1. Ca₂Ni₃CuSi₂ in P3m1, #156: HSE12s computed energy gap 0.00 eV
2. Pb5S4Te in Immm: r²SCAN+rVV10+SOC (remark: doubtful: it includes the strain energy of another functional's geometry) enthalpy of formation -0.54 eV/atom
3. Fr₂AsCl₅ in I4mm, #107: r²SCAN a-axis length 7.859 Å, unit-cell parameter c 9.566 Å
4. NbV₅W₄(110) surface in P4/mmm, #123, 6.5 Å film: r²SCAN γ_surf 3.02 J/m²
5. CuCo₂Ge₂ in P2/c, #13: r²SCAN density of states N(E) averaged over approximately EF ± 0.4 eV 0.456 states/eV per atom, spin polarization P close to the Fermi level -4.06 %, maximum spin magnetic moment on a single atom 0.761 μ_B
6. Ba3Sb2O in Pbam, Pb substituting for Sb (site 2 of 2), 1 in 16: PET-MAD-S 1.6 (machine-learned potential) energy of substitution 1.36 eV
7. Y₂Ni₂Cu₃ in C2/m, #12: r²SCAN enthalpy of formation -0.24 eV/atom
8. GeO₂, (001)-oriented film, about 10 Å thick: r²SCAN conduction band minimum below the vacuum level 5.43 eV
9. Nb₃WCr₈ in P3m1, #156, Zr_{Nb} defect (next to 12 Cr, 3 Nb and 1 W), 1 in 9: OFR2 density of states N(E) averaged over approximately EF ± 0.4 eV 1.141 states/eV per atom
10. InGaAl8As4Sb6 in Pm: PET-MAD-S 1.6 (machine-learned potential) B0 55 GPa
11. LaCoIn₅ in P4/mmm, #123, Fe_{Co} defect, 1 in 4: r²SCAN+rVV10 (remark: doubtful: it includes the strain energy of another functional's geometry) energy of substitution 0.27 eV
12. Pb2Sn2SeS2Te in Amm2: r²SCAN+rVV10 average distance between each Se atom and its closest neighbour 2.862 Å
13. Fe₂MnSnN in P4/mmm, #123, Ga_{Sn} defect, 25% Ga: GGA-PBEsol (remark: doubtful: the cells may be in different spin or electronic states, so their differences needn't come from the stated change) a-axis length 3.807 Å, unit-cell parameter c 3.733 Å, relative change in mean atomic volume -4.067 %
14. Mg3SeTe2 in Cm: HSE06 computed energy gap 2.97 eV
15. LuAg₄(100) surface in I4/m, #87, 9.9 Å film: r²SCAN+SOC (remark: doubtful: it includes the strain energy of another functional's geometry) γ_surf 1.37 J/m²
16. Pt₉AuCu₂ in P4/mmm, #123, neutral V_{Pt} defect (site 4 of 4), 48-atom cell: r²SCAN density of states N(E) averaged over approximately EF ± 0.4 eV 0.853 states/eV per atom
17. Sc₅GeTe₅ in C2/m, #12: HSE06 computed energy gap 0.00 eV
18. V₂WSi₃Ge₃ in C2, #5: SCAN (remark: doubtful: it includes the strain energy of another functional's geometry) ΔH_mix relative to V₂WSi₆ (C222) and V₂WGe₆ (C222) 32.00 meV/atom
19. ordered VPtS₁.₅Se₂.₅ in Cm, #8, Cl_{S} defect (site 2 of 3), 1 in 6: r²SCAN+D3(BJ) energy of substitution 0.00 eV
20. ordered Ga₀.₈₇₅Al₀.₁₂₅P₀.₃₇₅As₀.₆₂₅ in Cm, #8, Te_{As} defect (site 4 of 5), 1 in 10: r²SCAN computed width of the largest electronic gap close to EF 1.292 eV, computed gap between the highest occupied and lowest unoccupied levels 0.000 eV
21. Ti₄NbNi₃Ge₄ in Pm, #6: WC density of states N(E) averaged over approximately EF ± 0.4 eV 0.715 states/eV per atom
22. ordered Cd₀.₂₅Zn₀.₇₅Se₀.₅Te₀.₅(112̄0) surface in P3m1, #156, 8.4 Å film: HISS (remark: doubtful: it includes the strain energy of another functional's geometry) γ_surf 0.19 J/m²
23. Fe₃Co₃Pt₂Ni₂ in P4mm, #99: r²SCAN cell volume per atom 12.1 A^3/atom
24. InGa5Sb6 in R3, As substituting for Sb (site 4 of 4), 1 in 24: PBE0 computed width of the largest electronic gap close to EF 1.044 eV, computed gap between the highest occupied and lowest unoccupied levels 1.044 eV